DFT results

According to PBEsol ΔSCF on r2SCAN+rVV10 geometries, a C atom (bonded to 3 H and N; one of 3 alike) of intact adsorbed NMe3 on amorphous SiO2 with a surface fluorine density of 4.1 nm⁻² (surface coverage 0.69 nm⁻²) (remark: its lab check passed, but had no case like this; one small patch, and a learned potential made the glass; the surface is metastable, as it has a lower form) has a C 1s BE (vs. E_vac of the adsorbate-free surface, one-point calibration to experiment) of 292.25 eV.